Simulation summary

product complex of the gas-phase protolysis Cu(P(CH3)3)Cp + HCl → Cu(P(CH3)3)Cl + CpH, singlet; ωB97X-D3(BJ); entropy change from the isolated reactants at 298 K and 1 bar -138.2 J/(mol K); Hirshfeld partial charge summed over the first reactant's atoms 0.42 e
loss of one F atom from adsorbed SiHF$_3$ to the Rh(100) surface, leaving SiHF$_2$* and F*; harmonic transition-state theory on rev-vdW-DF2 (remark: this method missed its lab check on barriers; it probably has a faster way to split; DFT didn't follow the whole path); lg(k$_{fwd}$/s⁻¹) at 200 °C 4.6; lg(k$_{fwd}$/s⁻¹) at 300 °C 5.9; lg(k$_{fwd}$/s⁻¹) at 400 °C 6.8; log10 of the reverse rate constant in s⁻¹ at 300 °C, per site at unit coverages 9.4; log10 of the reactive sticking coefficient at 300 °C -7.7